r2SCAN+U predicts that Hf1 Lu7 O32 W8 (P1, No. 1) has an incompressibility of 176 GPa.

r2SCAN+rVV10 gives CdGeO$_{3}$ ilmenite an incompressibility of 182 GPa.

DFT-r2SCAN predicts that Cu4 Ga8 Pr1 (I4/mmm, No. 139) has an incompressibility of 97 GPa.

r2SCAN+rVV10 gives Ca1 Li1 N1 Sn1 (I4mm, No. 107) an incompressibility of 64 GPa.

DFT-PBEsol gives ZrNi4In (F-43m) an incompressibility of 184 GPa.

r2SCAN+rVV10 predicts that HfCuGe2 (P4/nmm) has an incompressibility of 135 GPa.

r2SCAN+rVV10 predicts that Sc2NiSi2 (C2/m) has an incompressibility of 127 GPa.

DFT-r2SCAN predicts that Cd1 Lu2 Se4 (Fd$\bar{3}$m, No. 227) has an incompressibility of 61 GPa.

DFT-r2SCAN predicts that Sn1 Ta1 (P2$_{1}$3, No. 198) has an incompressibility of 155 GPa.

DFT-r2SCAN predicts that Co1 Sc5 (C2/m, No. 12) has an incompressibility of 61 GPa.

DFT-PBEsol gives Al1 N1 Zr3 (Cmcm, No. 63) an incompressibility of 143 GPa.

DFT-r2SCAN predicts that Co1 Cu1 (R$\bar{3}$m, No. 166) has an incompressibility of 189 GPa.